Zr3AlN (Cmcm) | r2SCAN | mean energy for a set of vacant lattice sites: 2.70 eV
DyCu7Al5 (Imm2, #44) | r2SCAN | mean energy for a set of vacant lattice sites: 1.01 eV
Ba3Al2Sn2 (Immm) | PBEsol | mean energy for a set of vacant lattice sites: 1.64 eV
Fe<sub>3</sub>Pd (Fm-3m) | r2SCAN | mean energy for a set of vacant lattice sites: 1.30 eV
YZrMn<sub>4</sub>Ge<sub>4</sub> (P4/mmm) | r2SCAN | mean energy for a set of vacant lattice sites: 1.12 eV
Pd<sub>6</sub>Ag<sub>5</sub>Ga (Immm) | r2SCAN | mean energy for a set of vacant lattice sites: 0.88 eV
LaNbSi<sub>3</sub> (P6<sub>3</sub>/mmc) | r2SCAN | mean energy for a set of vacant lattice sites: 2.10 eV
ordered AgCd<sub>0.75</sub>Zn<sub>0.25</sub> (P4/mmm) | r2SCAN | mean energy for a set of vacant lattice sites: 0.41 eV